DFT results

At the r2SCAN level, HfPd5 [Cmmm] shows a shear modulus of 73.6 GPa, a Young's modulus of 195 GPa, a Poisson ratio of 0.32, a density of 12.6 g/cm³, a hydrostatic bulk modulus of 185 GPa and a universal anisotropy index of 0.53. According to r2SCAN+rVV10, 6H-CdI2 [P3m1] has a shear modulus of 9.4 GPa, a Young's modulus of 24.2 GPa, a Poisson ratio of 0.28, a density of 5.65 g/cm³, a hydrostatic bulk modulus of 17.2 GPa and a universal anisotropy index of 1.2. In experiments on CdI2 (CdI2 type, P-3m1), the shear modulus is 8.51 GPa (298 K, Hill average of single-crystal elastic constants, Brillouin scattering), the Poisson's ratio is 0.305 (298 K, Hill average from single-crystal constants, Brillouin scattering) and the bulk modulus is 18.04 GPa (298 K, isothermal, Hill average of single-crystal elastic constants, Brillouin scattering). In experiments on CdI2 (α, hexagonal), the density is 5.67 g/cm³ (303 K). According to r2SCAN, Pd2Ag2Ga7 [C2/m] has a shear modulus of 27.8 GPa, a Young's modulus of 76.1 GPa, a Poisson ratio of 0.37, a density of 8.39 g/cm³, a hydrostatic bulk modulus of 93.7 GPa and a universal anisotropy index of 1.3. According to r2SCAN, La5In [Cmmm] has a shear modulus of 16.7 GPa, a Young's modulus of 41.8 GPa, a Poisson ratio of 0.25, a density of 6.56 g/cm³, a hydrostatic bulk modulus of 27.5 GPa and a universal anisotropy index of 0.88. According to r2SCAN, Pr2Ni2In [P4/mbm] has a shear modulus of 31.0 GPa, a Young's modulus of 81.7 GPa, a Poisson ratio of 0.32, a density of 7.76 g/cm³, a hydrostatic bulk modulus of 73.9 GPa and a universal anisotropy index of 0.62. At the r2SCAN level, Pr2Cu2Cd [C2/m] shows a shear modulus of 17.7 GPa, a Young's modulus of 48.2 GPa, a Poisson ratio of 0.36, a density of 7.39 g/cm³, a hydrostatic bulk modulus of 57.1 GPa and a universal anisotropy index of 0.93. At the r2SCAN level, Zr2TiNbN [P4/mmm] shows a shear modulus of 86.4 GPa, a Young's modulus of 220 GPa, a Poisson ratio of 0.28, a density of 6.63 g/cm³, a hydrostatic bulk modulus of 163 GPa and a universal anisotropy index of 0.03. At the r2SCAN level, Ba3Ir2Sn4 [C2/m] shows a shear modulus of 19.9 GPa, a Young's modulus of 52.0 GPa, a Poisson ratio of 0.31, a density of 7.77 g/cm³, a hydrostatic bulk modulus of 41.1 GPa and a universal anisotropy index of 1.7. At the r2SCAN+rVV10 level, BaAu2InS4 [I222] shows a shear modulus of 14.9 GPa, a Young's modulus of 40.2 GPa, a Poisson ratio of 0.35, a density of 6.67 g/cm³, a hydrostatic bulk modulus of 42.6 GPa and a universal anisotropy index of 1.4. According to r2SCAN, MnPd3O8 [R-3m] has a shear modulus of 52.3 GPa, a Young's modulus of 133 GPa, a Poisson ratio of 0.27, a density of 5.57 g/cm³, a hydrostatic bulk modulus of 96.0 GPa and a universal anisotropy index of 0.59. According to r2SCAN+U, TiNbO4 [P21/c] has a shear modulus of 97.8 GPa, a Young's modulus of 254 GPa, a Poisson ratio of 0.30, a density of 4.96 g/cm³, a hydrostatic bulk modulus of 212 GPa and a universal anisotropy index of 1.4. According to r2SCAN, Ta3Nb13 [Amm2] has a shear modulus of 32.7 GPa, a Young's modulus of 92.6 GPa, a Poisson ratio of 0.41, a density of 10.1 g/cm³, a hydrostatic bulk modulus of 180 GPa and a universal anisotropy index of 1.3.